## ordered Ga₀.₇₅Al₀.₂₅N (P-43m, #215), C dopant on a N site (CN)
r²SCAN with HSE06 band edges results
remark: further charges may be stable
charge-state transition level (0/-1) referenced to the VBM: 1.27 eV
charge-state transition level (0/-1) under the CBM: 2.36 eV

## La12YSn3 (P4/mmm), (100) surface, ending in La4YSn3 over 8 La
r2SCAN meta-GGA results
workfunction: 2.72 eV